Formula  Symmetry  System  Theory  Remark  Surface energy per unit area [J m-2]
tetragonal Rb3YF6  I4/mmm  (211) face  r²SCAN  perhaps lowered by a distortion  0.1
monoclinic RbHoP2O7  P2_1/c  (001) face  r²SCAN+rVV10  -  0.6
tetragonal PbAc4Te3  I4/mmm  (100) face  r²SCAN+rVV10  -  0.6
orthorhombic LaSnGe  Cmcm  (021) face  r²SCAN  -  0.7
tetragonal VNi  I4_1/amd  (001) face  r²SCAN  -  2.4
Sr4Nb5O15  C2/m  (40-1) surface  r²SCAN+rVV10  -  1.4
trigonal PtSeS  P3m1  (01-13) face  r²SCAN+rVV10  may be polar  0.7
trigonal Sr2(CN2)F2  P-3m1  (01-13) face  r²SCAN+rVV10  -  0.7